Simulation summary

α-cristobalite SiO2(101) with 4.9 single silanols per nm², surface O atom (bonded to H and Si, and to Hf of the adsorbate; donating an H bond to Cl; 0.2 Å above the adsorbate-free surface's top heavy atom) beside the adsorbed product of the step Ta-O-H* + HfCl4 → Ta-O-HfCl3* + HCl (earlier: TaCl5 binds at O-H and loses Cl as HCl, then H2O replaces the grafted group's Cl with OH, releasing HCl (four times)), coverage 0.61 per nm² / HSE06 ΔSCF on r2SCAN+rVV10 geometries (remark: its lab check passed, but had no case like this; the product may have lower forms) / binding energy E_b of the oxygen 1s level with respect to the vacuum level of the surface without adsorbates (calibrated to one measured line) 539.11 eV / O 1s BE shift from the substrate signal 1.16 eV
surface-hydroxylated m-HfO₂(1̄11) (2.3 OH_t and 2.3 OH_br per nm²), O atom (bonded to C, and to Hf of the surface) of intact adsorbed HCOOH, adsorbate coverage of 0.76 per nm² / PBEsol ΔSCF on r2SCAN+rVV10 geometries (remark: its lab check passed, but had no case like this; at best metastable, as a reacted form is lower) / binding energy E_b of the oxygen 1s level with respect to the vacuum level of the surface without adsorbates (calibrated to one measured line) 537.81 eV / O 1s BE shift from the substrate signal 2.46 eV
clean a-Al₂O₃ slab, surface O atom (bonded to 2 Al, and to Al of the adsorbate; level with the adsorbate-free surface's top heavy atom) beside intact adsorbed AlMe2Cl, adsorbate coverage of 0.90 per nm² / HSE06 ΔSCF on r2SCAN+rVV10 geometries (remark: its lab check passed, but had no case like this; one small patch, and a learned potential made the glass; at best metastable, as a reacted form is lower) / binding energy E_b of the oxygen 1s level with respect to the vacuum level of the surface without adsorbates (calibrated to one measured line) 536.86 eV / O 1s BE shift from the substrate signal 0.03 eV